First-principles data

interstitial La in amorphous Ga2O3, +3 charge state, average over supercells by DD-PBE0 on r²SCAN geometries (remark: not checked against measurements; a learned potential made the glass) -> barrier to diffuse 10 Å from its lowest-energy site 3.63 eV
interstitial Co in amorphous Na2Si2O5, 0 charge state, average over supercells by DD-PBE0 on r²SCAN geometries (remark: not checked against measurements; a learned potential made the glass; an electronic state is unsure; a lower path may be missing) -> barrier to diffuse 10 Å from its lowest-energy site 1.65 eV
interstitial Ru in amorphous Nb2O5, +3 charge state, average over supercells by HSE06 on r²SCAN geometries (remark: not checked against measurements; a learned potential made the glass; a lower path may be missing) -> barrier to diffuse 10 Å from its lowest-energy site 2.02 eV
amorphous SiOₓ (x = 1.75) containing one interstitial In atom, +1 charge state, average over supercells by DD-PBE0 on r²SCAN geometries (remark: not checked against measurements; the glass is a bond-switching model) -> barrier to diffuse 10 Å from its lowest-energy site 1.07 eV
Ge atom inserted into amorphous SiOCN containing 11% H, 0 charge state, average over supercells by DD-PBE0 on r²SCAN geometries (remark: not checked against measurements; the glass is a bond-switching model; a lower path may be missing) -> barrier to diffuse 10 Å from its lowest-energy site 2.87 eV
interstitial Sn in amorphous LaAlO3, +2 charge state, average over supercells by PBEsol on r²SCAN geometries (remark: not checked against measurements; a learned potential made the glass; a lower path may be missing) -> barrier to diffuse 10 Å from its lowest-energy site 2.60 eV
interstitial Ge atom in phosphosilicate glass with P/Si ratio 1/8, 0 charge state, average over supercells by r²SCAN+rVV10 on r²SCAN geometries (remark: not checked against measurements; the glass is a bond-switching model; a lower path may be missing) -> barrier to diffuse 10 Å from its lowest-energy site 2.45 eV
interstitial Ru in amorphous As2Se3, 0 charge state, average over supercells by r²SCAN+rVV10 on r²SCAN geometries (remark: not checked against measurements; a learned potential made the glass; the guest binds to a flaw of the glass in some cells; a lower path may be missing) -> barrier to diffuse 10 Å from its lowest-energy site 2.59 eV